{"formula": "amorphous indium-zinc oxide (5:1 In:Zn)", "case": "O atom (bonded to 3 In; 3.32 Å from the defect) at an O vacancy holding two H (charge +2; as one H on metal and a hydroxyl; the missing O was bonded to 2 In and 1 Zn; nearest metals Zn at 1.8 Å, In at 2.2 Å, In at 2.5 Å, In at 3.4 Å and In at 3.4 Å)", "xc": "r2SCAN", "remark": "such values missed their lab check; a learned potential made the glass; the sign means little, as η is near 1", "quadrupole coupling C_Q of ¹⁷O [MHz]": -4.07, "field-gradient asymmetry η": 0.98}
{"formula": "Mg/Mo co-substituted wurtzite GaN with cation-site fractions of 6.25% Mg and 2.08% Mo", "case": "0 GPa, one Ga₄₄Mg₃MoN₄₈ quasirandom supercell, spatially uniform +P to −P switching through P6_3/mmc", "xc": "r2SCAN+rVV10", "volume per cation site (at the transition state) [Å³]": 22.30, "c/a ratio (at the transition state)": 1.407, "calculated band gap (at the transition state) [eV]": 1.19}
{"formula": "Si", "case": "Ni-In pair (Niᵢ–In(Si)), charge -1, atom: Ni with 6 Si at 2.32 to 2.37 Å and 1 In at 3.07 Å, part of the defect", "xc": "r2SCAN ΔSCF", "remark": "such values missed their lab check, which had only other elements; one k-point can split like atoms by about 0.3 eV", "core-level Ni 2p binding-energy shift (relative to interstitial Ni at charge 0) [eV]": -0.38, "initial-state part of the Ni 2p shift (relative to interstitial Ni at charge 0) [eV]": -0.32, "final-state (screening) part of the Ni 2p shift (relative to interstitial Ni at charge 0) [eV]": -0.06}
{"formula": "first intermediate in the aqueous cleavage of the Si-Si bond of Si(OH)3-Si(SiH3)(GeH3)2 (a cluster model of SiGe) by F⁻", "case": "3 further explicit waters, etchant at 1 mol/L, associative path; at this point: adduct", "xc": "ωB97M-V/SMD//B3LYP-D4", "Si-Si Wiberg bond order (bond to the leaving group)": 0.82, "intrinsic atomic orbital charge on the central Si [e]": 1.60, "intrinsic atomic orbital charge on the leaving Si [e]": -0.18, "Si-F Wiberg bond order (new bond)": 0.40}
{"formula": "NiAl intermetallic", "sg": "Pm3̄m", "case": "vacancy-mediated migration of Re, substituting for Ni, as a complex with a vacant Ni site", "xc": "r2SCAN", "remark": "not checked against measurements; activation energies built on it missed their lab check", "migration barrier (in all three dimensions) [eV]": 3.68, "top of the highest hop in which the guest moves (above the lowest guest-vacancy pair) [eV]": 3.68}
{"formula": "wurtzite GaN", "sg": "P63mc", "case": "interstitial Na, charge +1, no free-carrier scattering, averaged over directions", "xc": "PBEsol (partly with r2SCAN force constants) + T-matrix and Boltzmann transport", "remark": "the same calculation in r2SCAN missed its lab check on dopants that give free carriers; the defect's scattering is probably a little low", "threshold defect concentration (lowering the lattice thermal conductivity at 300 K by 10%) [cm⁻³]": 8.8e+18, "threshold defect concentration (lowering the lattice thermal conductivity at 300 K by 50%) [cm⁻³]": 2e+20}
{"formula": "amorphous indium gallium zinc oxide with an atomic ratio of In:Ga:Zn = 1:3:2", "case": "O atom (bonded to 1 Ga and 2 Zn; 2.94 Å from the defect) at an O vacancy (charge +2; the missing O was bonded to 1 In, 1 Ga and 2 Zn; nearest metals Ga at 2.0 Å, Zn at 2.1 Å, Zn at 2.5 Å, In at 2.7 Å and Ga at 3.5 Å)", "xc": "r2SCAN", "remark": "such values missed their lab check; a learned potential made the glass; includes a lasting rearrangement of the glass", "quadrupole coupling C_Q of ¹⁷O [MHz]": 4.29, "field-gradient asymmetry η": 0.87}
{"formula": "diamond (C)", "case": "C-Al pair (Cᵢ–Al(C)), Q = -2, S = 1/2, point group ~Cs", "xc": "r2SCAN on HSE06 geometries", "net spin on all the Al atoms [electrons]": 0.00, "net spin on all the C atoms [electrons]": 1.00}
{"formula": "clean amorphous Al₂O₃", "case": "Cl atom (bonded to Si, and to Al of the surface) of intact adsorbed SiMe3Cl, adsorbed at a surface density of 0.90 × 10¹⁴ per cm²", "xc": "PBEsol ΔSCF on r2SCAN+rVV10 geometries", "remark": "not checked against measurements; one small patch, and a learned potential made the glass; at best metastable, as a reacted form is lower", "core-level Cl 2p3/2 binding-energy shift (relative to Cl bonded to Si in gaseous SiMe3Cl) [eV]": 0.95}
{"formula": "amorphous indium-zinc oxide (1:3 In:Zn)", "case": "Zn atom (neighbours O at 1.96, 2.07 and 2.09 Å; H at 1.67 Å; nearest metal Zn at 2.84 Å; 1.67 Å from the defect) at an O vacancy holding one H (charge -1; as H on metal; the missing O was bonded to 3 In and 1 Zn; nearest metals In at 1.6 Å, In at 2.0 Å, Zn at 2.3 Å, In at 2.7 Å and In at 3.6 Å)", "xc": "LAK on r2SCAN geometries", "remark": "such values missed their lab check; a learned potential made the glass; it may ionize in a larger cell; metals trap two of the electrons, and in HSE06 such forms are almost never as stable as charge +1", "quadrupole coupling C_Q of ⁶⁷Zn [MHz]": -25.6, "field-gradient asymmetry η": 0.34}
{"formula": "amorphous indium-gallium oxide (1:1 In:Ga)", "case": "O atom (bonded to 1 In and 2 Ga at 1.88 to 2.17 Å), sample 6, generated by quenching, no defect introduced", "xc": "HSE06 on r2SCAN geometries", "remark": "such values missed their lab check; a learned potential made the glass", "quadrupole coupling C_Q of ¹⁷O [MHz]": 3.24}
{"formula": "fifth intermediate in the aqueous cleavage of the Si-N bond of Si(NH2)2(OH)-NH2 (a cluster model of silicon nitride) by F⁻", "case": "3 further explicit waters, etchant at 1 mol/L, associative path; at this point: adduct", "xc": "ωB97M-V/SMD//B3LYP-D4", "Si-N Wiberg bond order (bond to the leaving group)": 0.31, "intrinsic atomic orbital charge on the central Si [e]": 1.78, "intrinsic atomic orbital charge on the leaving N [e]": -0.78, "Si-F Wiberg bond order (new bond)": 0.47}
{"formula": "2H-MoS₂", "case": "vacancy-Cl pair (V(Mo)–Cl(S)), 2H polytype, at the measured lattice, charge -3, atom: Cl with 2 Mo at 2.45 to 2.46 Å and 5 S at 3.08 to 3.17 Å, part of the defect", "xc": "PBEsol ΔSCF on r2SCAN geometries", "remark": "such values missed their lab check, which had only other elements", "core-level Cl 2p binding-energy shift (relative to Cl on S's site at charge +1) [eV]": -2.81}
{"formula": "Ga₂O₃ (amorphous)", "case": "O atom (bonded to 3 Ga at 1.78 to 2.00 Å), sample 8, generated by quenching, no defect introduced", "xc": "HSE06 on r2SCAN geometries", "remark": "such values missed their lab check; a learned potential made the glass; the sign means little, as η is near 1", "quadrupole coupling C_Q of ¹⁷O [MHz]": 5.07}
{"formula": "adsorbate-free Co(0001)", "case": "O atom (in C11H10Co2O5; bonded to C; O-C 1.14 Å) of the adsorbed product of the step CCTBA → CO* + C11H10Co2O5* (CCTBA dissociates at its Co-C bond), adsorbed at a surface density of 1.19 × 10¹⁴ per cm²", "xc": "r2SCAN on r2SCAN+rVV10 geometries", "remark": "the product may have lower forms", "Bader charge of O (ground state) [e]": -1.13}
{"formula": "α-cristobalite SiO2(101) with 4.9 single silanols per nm²", "case": "band of the Hf-N stretch of NH2 bonded to Hf (mixed with the rock of NH2 bonded to Hf; one mode per cell) at the reacting site after the step O-HfI3* + NH3 → O-HfI2(NH2)* + HI (earlier: HfI4 binds at O-H and loses I as HI), 1.6 nm² cell", "xc": "rev-vdW-DF2", "remark": "the product may have lower forms", "mean length of the stretching bonds [Å]": 2.056}
{"formula": "amorphous Ga-Zn oxide (Ga:Zn = 2:1)", "case": "O atom (bonded to 2 Ga and 2 Zn; to 1 Ga and 2 Zn without the defect; 2.54 Å from the defect) at interstitial H (charge -1; as H on metal; nearest metals Ga at 1.6 Å, Zn at 2.5 Å, Zn at 3.0 Å, Zn at 3.1 Å and Zn at 3.2 Å)", "xc": "HSE06 on r2SCAN geometries", "remark": "such values missed their lab check; a learned potential made the glass; usually not the lowest form at this charge", "quadrupole coupling C_Q of ¹⁷O [MHz]": -3.58}
{"formula": "nickel silicide Ni₂Si", "sg": "Pnma", "case": "unsupported 1.23-nm-thick nanosheet with (100) faces, made, 30 atomic planes, both surfaces truncated at the Ni plane 0.63 Å above the next Ni plane", "xc": "r2SCAN", "density of states at the Fermi level [states/(eV atom)]": 0.489}
{"formula": "substrate-free HfO₂ film with a thickness of 12 cation layers, cut parallel to the (011) plane of the polar Pca21 crystal", "case": "polar c axis, OH⁻ groups added to the positive face and H⁺ ions to the negative face, 1 of each per 37 Å² surface cell", "xc": "one-shot HSE06 on r2SCAN+rVV10 orbitals and geometries", "remark": "not checked against measurements; the bare film is only metastable; sensitive to the arrangement of H", "change in ionisation energy from the bare film (from the bulk band edge, mean of both faces) [eV]": 0.40}
{"formula": "the reaction Co(tmeda)Cl2* → Co(tmeda)Cl* + Cl* on Co/Si-terminated CoSi(100) precovered with 10.2 H per nm²", "case": "1.56 nm² cell, tmeda: tetramethylethylenediamine", "xc": "optB88-vdW//rev-vdW-DF2", "remark": "the same calculation in rev-vdW-DF2 missed its lab check on clean surfaces' barriers; the clean surface was searched harder than the layer; it binds differently on the clean surface", "energy of the transition state less that on the clean surface, both relative to the gas [eV]": 2.19}
{"formula": "Si(110) with a SiO₂ interlayer beneath HfO₂", "case": "Si dangling bond (backed by three Si, a centre of the Pb family) near the interface, 0.6 Å into the Si from interface 4, the lower (110) face of Si against SiO2, total charge 0, reaction: Si• + H2 → Si-H + H", "xc": "RPBE + transition-state theory with a kT/h prefactor", "remark": "one path at one site in one model; the released atom ends up bonded, not free; the same calculation in HSE06 missed its lab check", "log10 of the zero-point-corrected forward rate per second (at 125 °C)": 3.7, "log10 of the zero-point-corrected forward rate per second (at 400 °C)": 7.7, "log10 of the zero-point-corrected reverse rate per second (at 125 °C)": 8.1, "log10 of the zero-point-corrected reverse rate per second (at 400 °C)": 10.3}
{"formula": "indium phosphide InP", "sg": "F4̄3m", "case": "nitrogen on the phosphorus sublattice at the P-core 30° Shockley partial dislocation, Burgers vector 1/6⟨112⟩, line along ⟨110⟩, glide plane (111), core structure: glide set, with its core atoms paired along the line, one defect per 16.7 Å of line", "xc": "dielectric-dependent r2SCAN hybrid on r2SCAN geometries", "remark": "the same calculation in r2SCAN missed its lab check in Si", "binding energy to the dislocation (positive if they attract, charge 0) [eV]": 0.52}
{"formula": "cubic SrTiO3", "sg": "Pm-3m", "case": "Sc on Ti's site", "xc": "DD-RSH-CAM", "remark": "less sure for a partly filled d or f shell; set by a bond between the host's own atoms, which hardly bind the guest; this method missed its lab check", "transition level above valence band (+1/-1) [eV]": 0.98, "transition level below conduction band (+1/-1) [eV]": 3.29}
{"formula": "the reaction acac* → CH3CCHC(CH3)O* + O* on Co/Si-terminated CoSi2(110)", "case": "acac: acetylacetonate", "xc": "optB88-vdW//rev-vdW-DF2", "remark": "not checked against measurements", "reaction energy (each species adsorbed separately) [eV]": -1.24}